Simulation summary

At the hybrid DFT (HSE06) level, In₈AsP₇ (F4̄3m) shows an energy of formation of -0.34 eV/atom.
At the r2SCANh level, pyrite-type ZnSe₂ shows an energy of formation of -0.47 eV/atom.
According to r2SCAN+rVV10, YNiGa (Pnma) has an energy of formation of -0.66 eV/atom.
At the DFT (LDA) level, TiGaSi (Cmcm) shows an energy of formation of -0.59 eV/atom.
At the r2SCAN+D4 level, LaHBr (R-3m) shows an energy of formation of -1.49 eV/atom.
At the r2SCAN+rVV10 level, BaMg₅Sb₄ (P3̄m1) shows an energy of formation of -0.71 eV/atom.
At the r2SCAN+rVV10 level, Ca₂AsI (R3̄m) shows an energy of formation of -1.65 eV/atom.
At the r2SCAN+U level, CaCoSi₄O₁₀ (P4/ncc) shows an energy of formation of -2.94 eV/atom.
At the DFT-PBEsol level, BaCrF₄ (I4/mcm) shows an energy of formation of -3.04 eV/atom.
At the DFT (r2SCAN) level, Zr₄CuP (P4/mcc) shows an energy of formation of -0.62 eV/atom.
According to r2SCANh, VSbO₅ (C2/c) has an energy of formation of -1.98 eV/atom.
According to rev-vdW-DF2, SbS₇F₄₈ (Im3̄m) has an energy of formation of -1.78 eV/atom.
At the r2SCAN+rVV10 level, K₄GeSe₄ (P2₁) shows an energy of formation of -1.15 eV/atom.
At the hybrid DFT (HSE06) level, Ba₃Zn₅In₂O₁₁ (F4̄3m) shows an energy of formation of -1.90 eV/atom.
According to DFT (r2SCAN), CaAu₃Sn₂ (C2/m) has an energy of formation of -0.45 eV/atom.
According to DFT (r2SCAN), NiGa14AlO24 (P1) has an energy of formation of -2.08 eV/atom.
At the DFT (r2SCAN) level, CaIr₂GaGe (I4mm) shows an energy of formation of -0.71 eV/atom.
According to DFT (r2SCAN), Pd₃Pb₂Te (Cmcm) has an energy of formation of -0.35 eV/atom.
At the DFT (r2SCAN) level, Rb₂Cu₂ThSe₄ (C2/m) shows an energy of formation of -1.31 eV/atom.
At the DFT (r2SCAN) level, K₂MgHfO₄ (P2/m) shows an energy of formation of -2.75 eV/atom.
According to r2SCANh, Sr₈AlHf₇N₁₆ (C2/m) has an energy of formation of -1.45 eV/atom.
At the DFT (r2SCAN) level, MoSi2-type Ti₂Zn (I4/mmm) shows an energy of formation of -0.18 eV/atom.
At the DFT (r2SCAN) level, monoclinic Ga₂Se₃ shows an energy of formation of -0.70 eV/atom. In the lab, Ga2Se3 (cubic, F-43m) shows a formation enthalpy of -408.8 kJ/mol (298 K).
According to DFT-PBEsol, ZrNi4Sn (F-43m) has an energy of formation of -0.42 eV/atom.